Calculated properties

1. zinc-blende InP (F-43m), O on P's site, neutral, 1 unpaired electron: r²SCAN distance from O to In (the 4 nearest In) 2.31 Å, stretching force constant between O and In (the 4 nearest In) 2.4 eV/Å²